Simulation summary

r²SCAN+rVV10 run on C7H7NO3S (P-1) finished: mean atoms-in-molecules (AIM) basin volume for C = 10.3 Å3, mean atoms-in-molecules (AIM) basin volume for H = 5.6 Å3, mean atoms-in-molecules (AIM) basin volume for O = 16.1 Å3, mean atoms-in-molecules (AIM) basin volume for N = 6.8 Å3, mean atoms-in-molecules (AIM) basin volume for S = 16.6 Å3
r2SCAN run on orthorhombic Al1 Hf1 Ir1 (Cmcm) finished: mean atoms-in-molecules (AIM) basin volume for Hf = 13.4 Å3, mean atoms-in-molecules (AIM) basin volume for Ir = 29.5 Å3, mean atoms-in-molecules (AIM) basin volume for Al = 8.1 Å3
r2SCAN run on monoclinic bismuth indate (BiInO₃) (C2/c) finished: mean atoms-in-molecules (AIM) basin volume for Bi = 20.2 Å3, mean atoms-in-molecules (AIM) basin volume for In = 11.8 Å3, mean atoms-in-molecules (AIM) basin volume for O = 13.7 Å3
r2SCAN run on monoclinic N4 P2 Th1 (C2) finished: mean atoms-in-molecules (AIM) basin volume for Th = 18.1 Å3, mean atoms-in-molecules (AIM) basin volume for P = 6.4 Å3, mean atoms-in-molecules (AIM) basin volume for N = 13.7 Å3
r2SCAN run on monoclinic Ag1 Ga2 Pd8 (C2/m) finished: mean atoms-in-molecules (AIM) basin volume for Pd = 15.9 Å3, mean atoms-in-molecules (AIM) basin volume for Ag = 15.5 Å3, mean atoms-in-molecules (AIM) basin volume for Ga = 11.2 Å3
r2SCAN run on tetragonal Ga5 Ti2 Zr1 (I4/mmm) finished: mean atoms-in-molecules (AIM) basin volume for Zr = 14.9 Å3, mean atoms-in-molecules (AIM) basin volume for Ti = 11.9 Å3, mean atoms-in-molecules (AIM) basin volume for Ga = 18.2 Å3
r2SCAN run on rhombohedral Ir2 Y3 (R-3c) finished: mean atoms-in-molecules (AIM) basin volume for Y = 18.4 Å3, mean atoms-in-molecules (AIM) basin volume for Ir = 37.1 Å3
r2SCAN run on orthorhombic In3 Sc2 Zn3 (Pmmm) finished: mean atoms-in-molecules (AIM) basin volume for Sc = 12.2 Å3, mean atoms-in-molecules (AIM) basin volume for Zn = 19.2 Å3, mean atoms-in-molecules (AIM) basin volume for In = 24.2 Å3
r2SCAN run on trigonal Ac1 Nb2 O8 Rb3 (P-3m1) finished: mean atoms-in-molecules (AIM) basin volume for Rb = 27.2 Å3, mean atoms-in-molecules (AIM) basin volume for Ac = 22.1 Å3, mean atoms-in-molecules (AIM) basin volume for Nb = 11.9 Å3, mean atoms-in-molecules (AIM) basin volume for O = 20.1 Å3
r²SCAN+rVV10 run on Bi4Te5S (Cm) finished: mean atoms-in-molecules (AIM) basin volume for Bi = 26.5 Å3, mean atoms-in-molecules (AIM) basin volume for Te = 39.5 Å3, mean atoms-in-molecules (AIM) basin volume for S = 32.4 Å3
r2SCAN run on monoclinic Pd3 Pt2 Sb2 (C2/m) finished: mean atoms-in-molecules (AIM) basin volume for Pd = 17.0 Å3, mean atoms-in-molecules (AIM) basin volume for Pt = 18.9 Å3, mean atoms-in-molecules (AIM) basin volume for Sb = 17.5 Å3
r2SCAN run on tetragonal Cs2 F5 O1 Ti1 Tl1 (I4mm) finished: mean atoms-in-molecules (AIM) basin volume for Cs = 34.7 Å3, mean atoms-in-molecules (AIM) basin volume for Tl = 26.9 Å3, mean atoms-in-molecules (AIM) basin volume for Ti = 6.8 Å3, mean atoms-in-molecules (AIM) basin volume for O = 16.9 Å3, mean atoms-in-molecules (AIM) basin volume for F = 15.3 Å3